Computed values

bare Ru(0001), reaction Hf(MeCp)2Me(OMe) → C14H19HfO* + H* (by C-H scission; Hf(MeCp)2Me(OMe) = methoxo(methyl)bis(methylcyclopentadienyl)hafnium) at a full inhibitor layer of butylphosphonic acid (bound by BuPO3H2 → PC4H10O3* + ½ H2; 5.7 per nm²), less one molecule per cell,, 1.57 nm² cell, gas at 10 Pa by transition-state theory on optB88-vdW//r2SCAN+rVV10 (remark: not checked against measurements; a higher saddle may lie on the way; a product has no bond to the surface, and might desorb; an unconfirmed saddle; the reference layer relaxed to a lower form; with estimated vibrations) → decadic logarithm of the reverse reaction rate constant, k in s⁻¹, at 250 °C -4.4
clean (110) surface of tungsten, reaction MoCl5 → MoCl4* + Cl* at a full inhibitor layer of butylphosphonic acid (bound by BuPO3H2 → PC4H10O3* + ½ H2; 5.4 per nm²), at a gas pressure of 10 Pa, in a 1.48 nm² simulation cell by transition-state theory on rev-vdW-DF2//r2SCAN+rVV10 (remark: not checked against measurements; a product has no bond to the surface, and might desorb; an unconfirmed saddle; each molecule is taken to wait as the bound ion; other bonds change too; with estimated vibrations) → decadic logarithm of the reverse reaction rate constant, k in s⁻¹, at 400 °C 7.6
amorphous HfO₂ film surface with an areal OH density of 6.7/nm², reaction HfCl4 → HfCl3* + Cl* at a full inhibitor layer of trimethoxy(propyl)silane (bound by Si(nPr)(OMe)3 + H* → SiC5H13O2* + CH4O; 2.5 per nm²), at a gas pressure of 10 Pa, in a 1.19 nm² simulation cell by transition-state theory on rev-vdW-DF2//r2SCAN+rVV10 (remark: not checked against measurements; from a constrained structure, not a true saddle; in the adsorbed product the ligand only bridges to the surface; one patch of a glass that a learned potential made; the top may be a constrained point on the way into the layer; with estimated vibrations) → decadic logarithm of the reverse reaction rate constant, k in s⁻¹, at 250 °C 5.6
clean (110) surface of molybdenum, reaction MoOCl4 → MoCl4* + O* at a full inhibitor layer of butanethiol (bound by BuSH → C4H9S* + ½ H2; 5.9 per nm²), at a gas pressure of 10 Pa, in a 1.54 nm² simulation cell by transition-state theory on rev-vdW-DF2//r2SCAN+rVV10 (remark: not checked against measurements; each molecule is taken to wait as the bound ion; from a constrained structure, not a true saddle; the inhibitors move aside, over an unknown barrier; the top may be a constrained point on the way into the layer; with estimated vibrations) → decadic logarithm of the reverse reaction rate constant, k in s⁻¹, at 400 °C 2.5
bare TiN(100), reaction MoF6 → MoF5* + F* at a full inhibitor layer of aniline (bound by aniline → C6H6N* + ½ H2; 4.5 per nm²), less one molecule per cell,, 1.78 nm² cell, gas at 10 Pa by transition-state theory on optB88-vdW//r2SCAN+rVV10 (remark: not checked against measurements; from a constrained structure, not a true saddle; the rate leaves out the wait in a deeper state, so may be far too fast; the top may be a constrained point on the way into the layer; with estimated vibrations) → decadic logarithm of the reverse reaction rate constant, k in s⁻¹, at 400 °C -17.3, log10 of the reactive uptake coefficient at 400 °C 0.0